With r2SCAN, we obtain for Y5C (No. 166) a largest atomic moment of 0.21 μB, a magnetisation of 0.00 T, a size of the spin polarisation at Fermi level of 0.00 % and a lead of parallel spins over the best other order of -45 meV per magnetic atom.
Calculations on Ag16Cd8PdSi7O32 (No. 1) with r2SCAN (remark: the magnetic order is undecided) yield a largest atomic moment of 0.36 μB, a magnetisation of 0.03 T and a lead of parallel spins over the best other order of 0.0 meV per magnetic atom.
With r2SCAN, we obtain for La5Pb3 (No. 193) a largest atomic moment of 0.36 μB, a magnetisation of 0.12 T, a size of the spin polarisation at Fermi level of 71 % and a lead of parallel spins over the best other order of 16 meV per magnetic atom.
With r2SCAN+rVV10, we obtain for CaCr2F12 (R-3) (remark: the magnetic order is undecided) a largest atomic moment of 0.82 μB, a magnetisation of 0.12 T and a lead of parallel spins over the best other order of 0.0 meV per magnetic atom.